Calculated properties

galena (lead sulfide), chlorine substitutional on sulfur, each chemical potential set to the energy per atom of the pure element by r²SCAN+rVV10 with HSE06 band edges (remark: not checked against measurements) => formation energy for E_F in the middle of the band gap -0.86 eV, q minimizing the formation energy E_f(q) at E_F = E_g/2 above the VBM 1 e